Within r2SCAN, monoclinic Rb2InTe2 (P2_1/c) is found to have an electronic permittivity by r2SCAN of 5.72.